Calculated properties

Experimentally, LiMnCrF6 (trigonal, P321) has a density of 3.698 g/cm³ (X-ray density). r²SCAN+U gives LiMnCrF6 (space group P42nm) a mass density of 3.67 g/cm3 and an energy above the convex hull of competing phases of 8 meV/atom. r²SCAN predicts that CoBO3 (space group P21/c) has a mass density of 5.10 g/cm3, an energy above the convex hull of competing phases of 62 meV/atom and an atomization energy per atom of 5.76 eV/atom. GGA-PBE predicts that BaSrEr$_2$Se$_3$S$_2$ (space group Cmc2$_1$) has a mass density of 5.63 g/cm3 and an energy above the convex hull of competing phases of 42 meV/atom. r²SCAN+rVV10 gives RbCr2AsTe2 (space group P-6m2) a mass density of 5.68 g/cm3 and an atomization energy per atom of 3.35 eV/atom. r²SCAN predicts that Fe$_{13}$Ge$_3$ (space group Pm$\bar{3}$m) has a mass density of 8.14 g/cm3, an energy above the convex hull of competing phases of 31 meV/atom, an atomization energy per atom of 4.55 eV/atom and a D(E$_F$) of 0.65 per eV per atom. In the lab, Nd2O3 (hexagonal, P-3m1) shows a density of 7.24 g/cm³ (298 K). r²SCAN gives Nd$_2$O$_3$ (space group Pmmn) a mass density of 7.16 g/cm3. r²SCAN+rVV10 gives KBaBiCl6 (space group Pc) a mass density of 3.44 g/cm3, an energy above the convex hull of competing phases of 85 meV/atom and an atomization energy per atom of 3.53 eV/atom. r²SCAN+rVV10 gives KTaVCl$_7$ (space group P4$_2$/mmc) a mass density of 3.64 g/cm3, an energy above the convex hull of competing phases of 67 meV/atom and an atomization energy per atom of 4.11 eV/atom. r²SCAN predicts that LaMnAgGe2 (space group I-4m2) has a mass density of 7.27 g/cm3, an energy above the convex hull of competing phases of 26 meV/atom, an atomization energy per atom of 4.11 eV/atom and a D(E$_F$) of 0.38 per eV per atom. r²SCAN gives LiAlS$_2$ (space group F$\bar{4}$3m) a mass density of 2.08 g/cm3, an energy above the convex hull of competing phases of 182 meV/atom and an atomization energy per atom of 4.06 eV/atom. r²SCAN predicts that TiFe$_6$Al$_6$ (space group P6/mmm) has a mass density of 5.16 g/cm3, an energy above the convex hull of competing phases of 16 meV/atom, an atomization energy per atom of 4.45 eV/atom and a D(E$_F$) of 0.43 per eV per atom. r²SCAN+rVV10 predicts that ordered CsI$_{0.5}$Br$_{2.5}$ (space group R$\bar{3}$m) has a mass density of 4.43 g/cm3, an energy above the convex hull of competing phases of 2 meV/atom and an atomization energy per atom of 2.42 eV/atom.